First-principles data

Crystal, Space group, Theory, ΔH_mix relative to BaCaF2 (R-3m) and BaSrF2 (R-3m) [meV/atom]
monoclinic Ba3 Ca2 F6 Sr1, C2/m, HSE06, 1.541